Computed values

When Y6Rh4Zn3Au3 (Amm2, #38) is calculated with PET-OMAD-S (machine-learned potential), the bulk elastic modulus is 97 GPa.

We ran r²SCAN on MnIrCoSi (Imm2, #44) and found that its bulk elastic modulus is 240 GPa.

We ran GGA-PBEsol on Na6CrFeSi2C2O14 (Pm, #6) (remark: not the ground state) and found that its bulk elastic modulus is 74 GPa.

When Rh3GeBi2 (Cmc21, #36) is calculated with GGA-PBEsol, the bulk elastic modulus is 141 GPa.

When BaCaAs2 (P-62m, #189) is calculated with PET-OMat-S (machine-learned potential), the bulk elastic modulus is 38 GPa.

We ran GGA-PBEsol on GaAl2P3 (Cc, #9) and found that its bulk elastic modulus is 86 GPa.

When CdSiSb2 (I-42d, #122) is calculated with PET-OMat-S+D3(BJ) (machine-learned potential), the bulk elastic modulus is 49 GPa.

We ran GGA-PBEsol on Li2CuTaTe4 (P-42m, #111) and found that its bulk elastic modulus is 12 GPa.

We ran GGA-PBEsol on Ba3CaAu2O4Cl2 (Pm, #6) and found that its bulk elastic modulus is 48 GPa.

We ran rVV10 on Mg2SeBr2 (C2/m, #12) and found that its bulk elastic modulus is 29 GPa.

We ran GGA-PBEsol on TaIrRhCo (P-1, #2) and found that its bulk elastic modulus is 305 GPa.

When KNa2Au3P2 (R-3m, #166) is calculated with SG4, the bulk elastic modulus is 36 GPa.